Computed values

- InLaRh (P$\bar{6}$2m, #189), (10$\bar{1}$0) slab, film 6.5 angstroms in thickness: PBEsol surface energy γ 1.2 J m⁻²
- orthorhombic yttrium orthoaluminate, barium-on-yttrium substitution ($\mathrm{Ba_{Y}}$), 1 in every 8 substituted: optB86b-vdW calculated max. energy gap near E$_{F}$ 5.107 eV, calculated gap between the highest occupied and lowest unoccupied levels 0.000 eV
- Mn2IrAl (F-43m): PBEsol (remark: doubtful) N(E) within ~0.4 eV of E$_{F}$ 0.508 states/eV per atom, degree of spin polarisation around E$_{F}$ 73.45 %, largest on-site spin moment 2.853 μB
- Ba$_{2}$O$_{6}$SrW (C2/m, #12), (010) slab, film 12.0 angstroms in thickness: HSE06 surface energy γ 0.8 J m⁻²
- wolframite-type nickel molybdate, iron-on-nickel substitution ($\mathrm{Fe_{Ni}}$), 1 in every 4 substituted: PBEsol+DMFT (remark: not the ground state) maximum long-time d-shell magnetic moment in the paramagnetic phase 3.717 μB, largest instantaneous d-electron local moment 3.761 μB
- Nb$_{2}$Ti$_{3}$ (I4/mmm, #139), neutral missing niobium atom ($\mathrm{v_{Nb}}$), 25-atom host supercell: r2SCAN average outward relaxation of the first-neighbor shell around the defect -0.220 Å, largest displacement magnitude among host-lattice atoms 0.428 Å
- AlMg$_{2}$Pd (P6$_{3}$/mmc, #194), (0001) slab, film 8.6 angstroms in thickness: r²SCAN+SOC work function 3.0 eV
- FeO$_{6}$Sb$_{2}$, (100)-oriented slab, ≈9-Å-thick layer: LDA magnetic moment 0.5 μB per atom